Compound  Symmetry  System  Functional  Remark  Result
c-Si  -  As-vacancy complex (AsSi–VSi), charge 0, spin 1/2, about Cs symmetry, nucleus: Si with 3 Si at 2.36 to 2.49 Å, 3.66 Å from the atom with the most spin, mean of 2 alike  HSE06  the isotropic part lacks core polarization  ²⁹Si isotropic hyperfine coupling constant -27.8 MHz; anisotropic ²⁹Si hyperfine constant b (A∥ = a + 2b) -1.87 MHz
Ge-H cleavage in GeH(GeH₃)₂-H by F⁻ (Ge cluster model, aqueous)  -  microsolvated by 3 additional H2O, c(etchant) = 1 mol/L, direct path without an adduct  PBE0-D3(BJ)/SMD//B3LYP-D4  this method missed its lab check; the change with temperature is unreliable; ωB97M-V's barriers for Ge and SiGe are far above those from measured etch rates  log10 of the Eyring rate constant per bond (s⁻¹) at 80 °C and 1 M etchant -13.3
product complex of the gas-phase protolysis Rh(MeCp)(chd) + HCl → Rh(chd)Cl + MeCpH  -  singlet; MeCpH: 1-methylcyclopentadiene, chd: 1,3-cyclohexadiene  ωB97X-D3(BJ)  -  molar entropy at 298 K and 1 bar referenced to the isolated reactants -158.3 J/(mol K); sum of Hirshfeld charges on the atoms of the first reactant 0.32 e
Al₃Hf  I4/mmm  Hf self-interstitial (Hfᵢ), D0_22 phase, one Al displaced off-site  r2SCAN  -  ΔV_rel, 256-site supercell 25.3 Å3; minimum interatomic distance between the defect atom and Hf 2.88 Å
CH₂-bridged OSG (SiCOH) with CH₂ at 25% of the bridging sites (modeled as Si₃₂C₁₆O₄₈H₃₂)  -  one HCl molecule  r2SCAN on r2SCAN+rVV10 geometries  not checked against measurements; the glass is a bond-switching model; in some cells the top is approximate, as no saddle converged, or what the saddle joins is unconfirmed, or the barrier is only a lower bound for its path, or a lower path may be missing  gas permeation barrier, taken as the maximum insertion energy along the easiest path through the glass with respect to the free gas (median of 5 supercells) 0.91 eV; median diffusion barrier over 5 cells (highest point on the lowest-barrier path through the glass, relative to the lowest-energy site) 1.13 eV
the aqueous cleavage of the Si-O bond of Si(OH)3-OAl(OH)2(H2O) (a cluster model of a silicate of Al) by HF  -  3 further explicit waters, etchant at 1 mol/L, an alternative to the lowest path found, associative path  ωB97M-V/C-PCM//B3LYP-D4  this method missed its lab check; the metal has fewer neighbors than in many solids, so may react far more easily than its film; the metal may hold too few waters; forms with a further bridge, which can be much lower, were left out  overall free-energy barrier ΔG‡ (25 °C, largest climb from the reactants or any earlier minimum) 78.2 kJ/mol
a-Al₂O₃ slab with 7.2 surface OH per nm²  -  MoO2Cl2 adsorbed on a full inhibitor layer of pyridine (bound by pyridine → pyridine*; 0.9 per nm²), A = 1.11 nm², P = 10 Pa  transition-state theory on HSE06-D3(BJ)//r2SCAN+rVV10  not checked against measurements; one patch of a glass that a learned potential made; the slab has a lower form; with estimated vibrations  log10 θ_mol,eq (fractional, non-reactive) at 400 °C -0.3
EtCpH adsorbed on Si-terminated NiSi2(111)  -  EtCpH: 1-ethylcyclopentadiene  rev-vdW-DF2  -  change in zero-point energy upon adsorption 0.04 eV; q_Bader(ads) -0.96 e; adsorption-induced work function change at a coverage of one adsorbate per 1.15 nm² -0.51 eV; harmonic ν_max of the adsorbate 3093 cm^-1
monoclinic ZrO₂  -  F atom occupying an O lattice site (FO), charge 0, spin 1/2, on the O site with 3 Zr at a mean 2.09 Å, about C1 symmetry, nucleus: Zr with 7 O at 2.07 to 2.29 Å, 3.32 Å from the atom with the most spin  HSE06  hardly checked against measurements for such a metal; the orbital term is left out, and may be large; the isotropic part lacks core polarization  anisotropic component (A∥ − A_iso)/2 of the ⁹¹Zr hyperfine tensor -1.93 MHz
m-HfO₂  -  complex of a F atom occupying an O lattice site and H at an interstitial site (F_O–Hᵢ), charge +1, spin 1/2, on the O site with 3 Hf at a mean 2.08 Å, about C1 symmetry, nucleus: H with 1 O at 0.98 Å and 1 Hf at 2.34 Å, part of the defect, 2.34 Å from the atom with the most spin  HSE06  this charge is never the stable one  ¹H principal hyperfine coupling constant (smallest in magnitude) 3.46 MHz; ¹H principal hyperfine coupling constant (intermediate in magnitude) 4.52 MHz; ¹H A-tensor principal component of greatest magnitude 10.3 MHz
Si₃N₄ (amorphous, rearranged, with NH₂ and NH)  -  one impact of a neutral 50 eV Ar atom, incident at 90° to the surface plane, undeflected path 1.12 Å from N and 0.41 Å from Si, respectively 4.2 and 5.2 Å beneath the highest host atom, depth positive below that atom, target temperature 0 K  r2SCAN molecular dynamics  one trajectory, not a mean; a learned potential made the glass  PE gain (t = 380.1 fs) 7.98 eV; PE gain (t = 420.6 fs) 7.23 eV
polar o-phase ZrO₂ (Pca2_1) doped with Y on 6.25% of cation sites, with 1.56% of the O sites vacant for charge compensation and a further 3.12% vacant uncompensated  -  at zero stress, single quasirandom Zr₃₀Y₂O₆₁ supercell without domain walls, tensor axes: 1 long axis, 3 along P (P = 0 in fluorite)  r2SCAN  not checked against measurements  stiffness tensor element c11 331 GPa; stiffness tensor element c22 358 GPa; stiffness tensor element c33 352 GPa; stiffness tensor element c23 120 GPa; stiffness tensor element c13 105 GPa; stiffness tensor element c12 130 GPa
gaseous BH(OEt)  -  name: ethoxohydridoboron  ωB97M-V//ωB97X-D3(BJ)  not checked against measurements  vertical ionization energy 7.70 eV; adiabatic IP 6.03 eV; EA_adiab 0.15 eV; anion vertical electron detachment energy (VEDE) 0.45 eV
amorphous In-Ga oxide (In:Ga = 1:2)  -  H atom (neighbours Ga at 1.53 Å (which has 3 O), Ga at 2.08 Å (5 O); nearest O at 2.26 and 2.42 Å) at interstitial H (charge -1; as H on metal; nearest metals Ga at 1.5 Å, Ga at 2.1 Å, In at 2.8 Å, Ga at 2.8 Å and In at 2.9 Å)  LAK on r2SCAN geometries  such values missed their lab check, which had only other elements; a learned potential made the glass; usually not the lowest form at this charge  electric quadrupole coupling constant C_Q of the ²H nucleus 0.093 MHz; EFG asymmetry parameter η 0.14
amorphous oxide with a metal composition of In:Ga:Zn = 1:1:2  -  O atom (bonded to 1 In and 3 Zn; 2.96 Å from the defect) at interstitial H (charge -1; as H on metal; nearest metals Zn at 1.7 Å, Zn at 1.8 Å, Ga at 2.2 Å, Zn at 2.9 Å and Zn at 3.1 Å)  r2SCAN  such values missed their lab check; a learned potential made the glass; usually not the lowest form at this charge; includes a lasting rearrangement of the glass  nuclear quadrupole coupling constant C_Q of ¹⁷O -1.66 MHz; EFG asymmetry parameter η 0.61
Cu₃Pd  Pm-3m  extrinsic superlattice stacking fault on (111), displacement vector 1/3[-1-12] on each of two successive planes  r2SCAN  rough  dilatation normal to the fault plane -0.04 Å
Re  P6₃/mmc  four-layer cubic inclusion on (0001), both boundaries taken together  r2SCAN  not checked against measurements  fault energy per unit area 475 mJ/m²; unrelaxed fault energy 485 mJ/m²
the reactant complex of the gas-phase reaction HfI4 + cyclo[NHSiH2NHSiH2] → Hf(NHSiH2NHSiH2I)I3  -  singlet; second reactant: a molecular model of a silazane ring of two Si; surface modeled: silicon nitride  ωB97X-D3(BJ)  -  Si-I internuclear distance for the bond formed in going from reactants to products 3.69 Å; Mayer bond order of the new Si–I bond made by the reaction 0.04
amorphous InGaZnO4 (cooled at 270 K/ps)  -  O atom (neighbours Ga at 1.83 Å (which has 4 O), Zn at 1.93 Å (4 O), In at 2.10 Å (5 O)), defect-free, quenched sample 1, 1 eV broadening, energy scale calibrated to ZnO's measured peak  r2SCAN with a full core hole  not checked against measurements; a learned potential made the glass  O K-edge absorption cross section at the 1st of 2 peaks 0.94 Mb; oxygen K-edge photoabsorption cross section at peak 2 of 2 1.07 Mb
tricarbonyl(1,3-cyclohexadiene)ruthenium adsorbed on bare Ru(0001)  -  molecular adsorbate, areal density 0.99 nm⁻²  rev-vdW-DF2  the same calculation in r2SCAN+rVV10 missed its lab check; at best metastable, as a reacted form is lower in r2SCAN+rVV10  adsorption energy, negative when adsorption is favourable -3.69 eV
a-SiO₂ with 4.1 surface OH sites per nm²  -  band of the antisymmetric C-H stretch of CH3 bonded to N (the 3rd highest in wavenumber of 3 such; 2 modes per cell) at the reacting site after the step O-H* + O-Hf(C5H5)(NMe2)2* → (O)2Hf(C5H5)(NMe2)* + HNMe2 (earlier: HfCp(NMe2)3 binds at O-H and loses NMe2 as HNMe2), cell covering 1.5 square nanometres  r2SCAN+rVV10  not checked against measurements; one small patch, and a learned potential made the glass; the product may have lower forms  IR intensity per cell from the dynamic dipole normal to the surface 9.4 km/mol
amorphous oxide with a metal composition of In:Ga:Zn = 3:1:2  -  O atom (bonded to 4 In; 3.05 Å from the defect) at an O vacancy holding one H (charge -1; as H on metal; the missing O was bonded to 2 In, 1 Ga and 1 Zn; nearest metals Zn at 1.9 Å, Ga at 2.0 Å, In at 2.1 Å, In at 2.4 Å and Ga at 3.4 Å)  r2SCAN  not checked against measurements; a learned potential made the glass; it may ionize in a larger cell; metals trap two of the electrons, and in HSE06 such forms are almost never as stable as charge +1; without the cell's charged background, about 0.2 eV higher per unit of positive charge; with the core hole its sign may differ  initial-state O 1s binding energy relative to the average for oxygen in the defect-free film 0.18 eV; change in the atom's initial-state O 1s binding energy on introducing the defect -0.16 eV
Si₂ON₂  Cmc2₁  Ta at an interstitial site (Taᵢ), dopant-favourable growth limit, μ_Ta − μ_Ta(elemental) = -0.77 eV  r2SCAN with HSE06 band edges  a lower state may be missing; an unsure finite-size correction; not checked against measurements  E_f(q = +4, EF = E_VBM) -1.85 eV; E_f(q = +3, EF = E_VBM) -1.58 eV; E_f(q = +2, EF = E_VBM) 0.47 eV; E_f(q = -3, EF = E_VBM) 23.46 eV; E_f(q = -4, EF = E_VBM) 30.67 eV; E_form (EF at midgap) 7.09 eV
O vacancy near the interface of HfO₂/SiO₂ on the (001) surface of Si  -  1.3 Å into the amorphous SiO2 from interface 4, the lower (001) face of Si against SiO2, at a site bonded to 2 Si, Fermi level at the VBM of Si, against O2 molecules  r2SCAN  one site in one model; not checked against measurements  formation energy for a defect charge of +2 7.09 eV; formation energy for a defect charge of +1 7.03 eV; formation energy for a defect charge of 0 5.72 eV
*CH₂CH → *C₂H₂ + *H over W(110)  -  -  RPBE//rev-vdW-DF2  -  activation barrier relative to the adsorbed reactant 0.09 eV
product complex of the gas-phase abstraction Ni(acac)2 + OH → Ni(CH3C(O)CHC(CH2)O)(acac) + H2O  -  quartet; acac: acetylacetonate  PW6B95-D3(BJ)//ωB97X-D3(BJ)  not checked against measurements; a ground state's spin is unsure  H(298 K) − ΣH(free reactants, 298 K) -143.4 kJ/mol
SiO₂ film on a relaxed Si₀.₅Ge₀.₅(001) substrate  -  Si atom (bonded to 3 Si at 2.28 to 2.33 Å and 1 Ge at 2.40 Å; 2.3 Å into the Si0.5Ge0.5 from the interface) in a stack  HSE06 ΔSCF  atoms' shifts narrowly missed their lab check; one small model of the interface; the alloy is an ordered stand-in; the frozen core made Si's shifts 12% too large in test molecules  EB − ⟨EB⟩ for Si 2p (average taken inside the Si₀.₅Ge₀.₅) -0.62 eV
HfF4(100)  -  ligand transfer F* + AlCl(CH3)2 → Cl* + AlF(CH3)2, which hands Cl to a top Hf atom (originally bonded to 6 F), 1.52 nm² cell  transition-state theory on rev-vdW-DF2//r2SCAN+rVV10  r2SCAN+rVV10 missed its lab check on barriers; a higher saddle may lie on the way; a lower path may exist; the products lie above the transition state  log10 of the unimolecular rate constant in s⁻¹ at 150 °C, adsorbed state to transition state 9.9; log10 of the unimolecular rate constant in s⁻¹ at 250 °C, adsorbed state to transition state 10.4; log10 of the unimolecular rate constant in s⁻¹ at 350 °C, adsorbed state to transition state 10.7
MoSi₂  I4/mmm  Ni atom occupying a Si lattice site (NiSi), element-rich limits at μi = μi(pure element) or where a vacancy formation energy reaches zero, other compounds neglected  PBEsol on r2SCAN geometries  not checked against measurements; may not be converged with the cell's size  Ni impurity formation energy in the Mo-rich limit, referenced to bulk Ni 0.75 eV; Ni impurity formation energy in the Si-rich limit, referenced to bulk Ni 1.65 eV
CuCl + Al(C₂H₅)₃ → Cu(C₂H₅) + Al(C₂H₅)₂Cl (gas-phase ligand exchange)  -  -  transition-state theory with Eckart tunneling on ωB97M-V//ωB97X-D3(BJ)  not checked against measurements; in ωB97M-V at 300 °C it's limited by collisions, so only an upper bound; overstated, as the saddle lies below the reactants; the pair may be trapped as a complex  log10 rate constant (cm3 molecule-1 s-1, 100 °C, high-P limit) -9.5; log10 rate constant (cm3 molecule-1 s-1, 200 °C, high-P limit) -9.5; log10 rate constant (cm3 molecule-1 s-1, 300 °C, high-P limit) -9.4; log10 rate constant (cm3 molecule-1 s-1, 400 °C, high-P limit) -9.4
SiH₂CH₃* decomposition to SiHCH₃* + H* on the Si termination of C49-TiSi₂(021) in the a < c < b cell setting  -  -  rev-vdW-DF2  not checked against measurements  reaction energy relative to isolated adsorbed species, without coadsorbate interactions -0.07 eV
Ge–Si bond cleavage in Ge(SiH₃)(OH)₂-SiH₃ (a cluster model of SiGe) by OH⁻ in aqueous solution  -  3 extra explicit H2O, [etchant] = 1 M, associative pathway  PBE0-D3(BJ)/SMD//B3LYP-D4  this method missed its lab check; ωB97M-V's barriers for Ge and SiGe are far above those from measured etch rates  overall free-energy barrier ΔG‡ (25 °C, largest climb from the reactants or any earlier minimum) 74.6 kJ/mol; log10 of the Eyring rate constant per bond (s⁻¹) at 25 °C and 1 M etchant -0.3